{"formula": "low-cristobalite SiO₂(101) (single-silanol coverage: 4.9 nm⁻²)", "case": "band of the O-H stretch of weakly hydrogen-bonded OH bonded to Si (the lower in wavenumber of 2 such; 2 modes per cell) at the reacting site after the step O-H* + RuCpEt(CO)2 → O-Ru(C5H5)(CO)2* + C2H6, simulation cell of 1.6 nm²", "xc": "r2SCAN+rVV10", "remark": "such values missed their lab check in r2SCAN+rVV10; the product may have lower forms; rough for a hydrogen-bonded group", "Morse-estimated fundamental ν01 [cm⁻¹]": 3555}
{"formula": "monoclinic HfO₂", "sg": "P2₁/c, No. 14", "case": "C_O-Ca_Hf pair, charge 0, spin 1, on the O site with 3 Hf at a mean 2.08 Å, about C1 symmetry, nucleus: Ca with 6 O at 2.16 to 2.36 Å and 1 C at 2.42 Å, part of the defect, 2.42 Å from the atom with the most spin", "xc": "HSE", "⁴³Ca quadrupolar coupling constant CQ [MHz]": -2.82, "η": 0.62, "∫(ρ↑ − ρ↓) dV over the atom's Voronoi cell [electrons]": 0.040, "p-projected spin magnetization within the atom's PAW sphere [electrons]": 0.003, "Nd↑ − Nd↓ in the atom's PAW sphere [electrons]": 0.023}
{"formula": "HfZrO4", "sg": "Pc", "case": "Fe on Hf's site, net spin 5 μB at charge +1 and 6 μB at charge 0", "xc": "HSE", "remark": "the same atoms are lower as another defect; the spin is unsure; such values missed their lab check", "E_rel (q = +1, from the q = 0 geometry) [eV]": 0.92, "Huang–Rhys factor in charge state +1, starting from the geometry of charge state 0": 24, "ħω_eff, charge state q = +1, along the +1/0 configuration coordinate [meV]": 31, "E_rel (q = 0, from the q = +1 geometry) [eV]": 1.32, "Huang–Rhys factor in charge state 0, starting from the geometry of charge state +1": 37, "ħω_eff, charge state q = 0, along the +1/0 configuration coordinate [meV]": 31}
{"formula": "gas-phase oxidative addition Cu(hfac) + HCl → CuH(hfac)Cl", "case": "hfac: hexafluoroacetylacetonate", "xc": "r2SCAN-D4 on a saddle from the learned potential OrbMol-v2", "remark": "not checked against measurements; DFT didn't confirm this saddle", "transition-state electronic energy relative to the separated reactants, triplet path [kJ mol⁻¹]": 163.4}
{"formula": "the reaction RhCl(CO)2* + B* → Rh(CO)2* + BCl* on Rh(211) precovered with 10.3 B per nm²", "case": "1.07 nm² cell", "xc": "harmonic transition-state theory on rev-vdW-DF2", "remark": "this method missed its lab check on clean surfaces' barriers; it may split as it lands; the surface itself rearranges; may be too fast, as any rise to the separated fragments isn't counted", "log₁₀(k1/s⁻¹), forward step, per site with θ = 1 for each adsorbed reactant, T = 200 °C": 2.9, "log₁₀(k1/s⁻¹), forward step, per site with θ = 1 for each adsorbed reactant, T = 300 °C": 4.7, "log₁₀(k1/s⁻¹), forward step, per site with θ = 1 for each adsorbed reactant, T = 400 °C": 6.0}
{"formula": "diamond cubic Si", "sg": "Fd-3m", "case": "Al on Si's site next to interstitial C, net spin 0 μB at charge +1 and 1 μB at charge 0, in a metastable form at charge 0", "xc": "DD-r2SCAN", "remark": "it has rearranged away from the named sites; the same atoms are lower as another defect; such values missed their lab check", "E_rel (q = +1, from the q = 0 geometry) [eV]": 0.05, "Huang–Rhys factor in charge state +1, starting from the geometry of charge state 0": 1.8, "ħω_eff, charge state q = +1, along the +1/0 configuration coordinate [meV]": 25, "E_rel (q = 0, from the q = +1 geometry) [eV]": 0.05, "Huang–Rhys factor in charge state 0, starting from the geometry of charge state +1": 1.9, "ħω_eff, charge state q = 0, along the +1/0 configuration coordinate [meV]": 27}
{"formula": "4H-SiC", "sg": "P63mc", "case": "Ga on Si's site next to a vacancy of C, in its lowest form at each charge", "xc": "r²SCAN", "remark": "not checked against measurements", "minimum principal component of the elastic dipole tensor for q = 0 (positive = expansive) [eV]": -2.8, "intermediate eigenvalue of the elastic dipole tensor in charge state 0 (positive for lattice expansion) [eV]": -1.6, "maximum eigenvalue of the elastic dipole tensor Pij for q = 0 (positive = expansive) [eV]": 12.8}
{"formula": "bare GaN(10-10)", "case": "F atom (bonded to Mo, and to Ga of the surface; F-Mo 2.11 Å, F-surface Ga 2.04 Å; one of 2 alike) of intact adsorbed MoF6, coverage 1.01 per nm²", "xc": "PBEsol ΔSCF on r2SCAN+rVV10 geometries", "remark": "not checked against measurements", "F 1s binding energy minus that of F bonded to Mo in gaseous MoF₆ [eV]": -3.55}
{"formula": "polar orthorhombic (Pca21) ZrO2 with N on 3.12% of the anion sites and H on 3.12% of the anion sites", "case": "stress-free, Zr32O60N2H2 cell, uniform polarization reversal with oxygen crossing the cation planes, through Pbcm", "xc": "r2SCAN+rVV10", "remark": "not checked against measurements", "ferroelectric switching barrier [meV per formula unit]": 135.4, "total energy change on polarization reversal with the dopant configuration frozen [meV per formula unit]": 12.9, "spontaneous polarization Ps (half the switched charge along c) [μC/cm²]": 65.8}
{"formula": "unpassivated (110) face of rutile-structured TiO₂", "case": "ordered monolayer of the carboxylic acid C9H18O2 (R-COOH → RCOO* + H*, R = octyl, H* on a surface anion), coverage 2.61 molecules nm⁻², 1 per surface cell", "xc": "rev-vdW-DF2", "remark": "this kind of calculation missed its lab check; sensitive to the slab's thickness; such tilts were far too large", "θ_tilt of the chains (vs surface normal) [°]": 62}
{"formula": "bond-breaking step MoO₂Cl₂* → MoO₂Cl* + Cl* on aluminum-precovered molybdenum (321), 5.4 Al nm⁻²", "case": "A = 1.11 nm²", "xc": "optB88-vdW//rev-vdW-DF2", "remark": "the same calculation in rev-vdW-DF2 missed its lab check on clean surfaces' barriers", "saddle-point energy with respect to the gaseous reactant [eV]": -4.82}
{"formula": "amorphous Al2O3 on β-Ga2O3(-201)", "case": "O atom (bonded to 3 Al at 1.71 to 1.95 Å; 2.1 Å from the defect's centre; 0.9 Å into the amorphous Al2O3 from the interface) at an O vacancy (charge +2; 1.9 Å into the amorphous Al2O3 from the interface) in a stack", "xc": "HSE06 ΔSCF", "remark": "atoms' shifts narrowly missed their lab check; one small model of the interface; the glass has partly ordered", "defect-induced shift in the O 1s binding energy of the same atom [eV]": 1.20}
{"formula": "(110) face of bare niobium", "case": "ordered monolayer of the carboxylic acid C5H10O2 (R-COOH → RCOO* + ½ H2, R = butyl)", "xc": "rev-vdW-DF2", "remark": "this kind of calculation missed its lab check; at one density or more, a carboxylate has bent over, and binds through its carbon too", "most stable coverage by energy per molecule (among 3.72, 4.34 and 5.21) [molecules/nm²]": 3.72}
{"formula": "unpassivated (101̄0) face of wurtzite ZnO", "case": "ordered monolayer of the alcohol C12H26O (R-OH → RO* + H*, R = dodecyl, H* on a surface anion), coverage 2.98 molecules nm⁻², 1 per surface cell", "xc": "rev-vdW-DF2", "number of tail bonds in the gauche conformation [per cell]": 0, "average number of bonds between adsorbate and surface, Nb [per molecule]": 1, "adsorbate–surface O–Zn bond length [Å]": 1.94}
{"formula": "monoclinic ZrO₂", "sg": "P2₁/c, No. 14", "case": "Nb_Zr-Fᵢ pair, charge -2, spin 1, about C1 symmetry, nucleus: Nb with 7 O at 2.07 to 2.35 Å, part of the defect and with the most spin", "xc": "PBEsol on HSE06 geometries", "remark": "transition-metal guests' couplings missed their lab check; the orbital term is left out, and may be large", "anisotropic hyperfine constant b of ⁹³Nb (A∥ = a + 2b) [MHz]": 16.1}
{"formula": "adsorbate-free In₂O₃(111) in the bixbyite structure", "case": "F atom (bonded to 3 In of the surface) of reacted ClF3 (split into ClF2 (on In and O) and F (on In)), adsorption density 0.56 nm⁻²", "xc": "HSE06 ΔSCF on r2SCAN+rVV10 geometries", "remark": "not checked against measurements; other products may be lower", "core-level F 1s binding-energy shift relative to F bonded to Cl in gaseous ClF₃, a mean over 3 such atoms [eV]": -3.56}